First-principles data

- Pd4Te5S3 (space group R3, rhombohedral): PBE density of states within about 0.4 eV of the Fermi level 0.565 states/eV per atom